Simulation summary

- Cd6S5Se in P31m, neutral Cd vacancy (site 2 of 3), 36-atom cell: DFT (r2SCAN) (remark: doubtful: the moment doesn't fit the electron count, so bands are partly filled on this k-mesh) total spin moment m_s of the cell 1.482 μB, largest atomic spin magnetic moment 0.389 μB
- double perovskite TaAlSr₂O₆, Bi-for-Sr substitution (Bi_Sr), 1 in 8: OFR2 total spin moment m_s of the cell 0.996 μB, largest atomic spin magnetic moment 0.448 μB